First-principles data

| Formula | System | Method | Wiberg bond order from Fe to the ligand's alcohol O | Wiberg bond order from Fe to the ligand's carboxyl O | Lowest Wiberg bond order from Fe to water | Highest Wiberg bond order from Fe to water |
|---|---|---|---|---|---|---|
| aqueous [Fe(C6H6O7)(H2O)4]⁺ | octahedral, sextet, ligand bound by 1 alcohol O and 1 carboxyl O, protonated at carboxyl O ×2; ligand, in any protonation state: citrate | ωB97M-V/SMD//B3LYP-D4 with no outer waters | 0.62 | 0.32 | 0.18 | 0.22 |